Computed values

crystal	system	theory	result
vapor-phase conversion of TaI5 to Ta(CH3CH(CH3)O)I4 by protonolysis with CH3CH(CH3)OH (byproduct HI)	-	ωB97X-D3(BJ)	Ta–I bond distance (reacting bond, first reactant) 2.61 Å; Ta-I Mayer BO (reacting bond, reactant 1) 1.26; q(Ta) (Hirshfeld, reactant 1) 0.34 e; H–O interatomic distance for the bond undergoing reaction in the second reactant 0.96 Å; Mayer bond order of the reacting H-O bond in the second reactant 0.98
the transition state of the gas-phase protolysis Ta(OH)2I3 + H2O → Ta(OH)3I2 + HI	singlet path, step 1 of 2	ωB97X-D3(BJ)	distance between the Ta and I atoms whose bond is broken in the reaction 3.76 Å; Ta–I Mayer BO (bond cleaved in the reaction) 0.21; distance between the H and O atoms whose bond is broken in the reaction 1.01 Å; H–O Mayer BO (bond cleaved in the reaction) 0.82; r(Ta–O) for the bond made in the reaction 2.24 Å; Mayer bond order (MBO) of the Ta–O bond created during the reaction 0.44
the reactant complex of the gas-phase protolysis TaFI4 + HF → TaF2I3 + HI	singlet	ωB97X-D3(BJ)	distance between the Ta and I atoms whose bond is broken in the reaction 2.72 Å; Ta–I Mayer BO (bond cleaved in the reaction) 0.99; distance between the H and F atoms whose bond is broken in the reaction 0.95 Å; H–F Mayer BO (bond cleaved in the reaction) 0.88; r(Ta–F) for the bond made in the reaction 2.48 Å; Mayer bond order (MBO) of the Ta–F bond created during the reaction 0.22